## monoclinic Mg7H12F2 in #10
DFT-HSE06 results
ε(0): 9.0

## GeAsSe in Pnna
r2SCAN+rVV10 results
ε(0): 10.8

## monoclinic Cd2Sb3I in #15
r2SCAN+rVV10 results
ε(0): 16.4

## monoclinic Na5Ca2Al(PO4)4 in #9
DFT-r2SCAN results
ε(0): 8.1

## monoclinic Li4Sr3Si2N6 in #12
DFT-r2SCAN results
ε(0): 20.9

## cubic Cd3Si6P8 in #212
r2SCAN+rVV10 results
ε(0): 13.7

## tetragonal K2NbSbO6 in #139
DFT-HSE06 results
ε(0): 39.7

## orthorhombic potassium metastannate (K2SnO3) in #62
DFT-r2SCAN results
ε(0): 8.0

## B2O3 in P32
DFT-r2SCAN results
ε(0): 6.4
experiment: B2O3 (amorphous): static permittivity = 3.2 (trace sodium oxide impurity)

## Mo3Te2O15 in Cc
DFT-r2SCAN results
ε(0): 20.4

## cubic Bi2CdS4 in #227
DFT-PBEsol results
ε(0): 23.9

## BiPaO4 in R-3m
DFT-r2SCAN results
ε(0): 67.5